r2SCAN with spin-orbit coupling run on orthorhombic Y4Au3Ge [Amm2, #38] finished: r2SCAN mean spin splitting at EF = 80 meV
r2SCAN with spin-orbit coupling run on Y2CuGe [Amm2] finished: r2SCAN mean spin splitting at EF = 16 meV
r2SCAN with spin-orbit coupling run on Y4Ni3Ge [Pm] finished: r2SCAN mean spin splitting at EF = 13 meV
symmetry alone (an inversion centre) run on MgHf4N5 [I4/m] finished: r2SCAN mean spin splitting at EF = 0.000 meV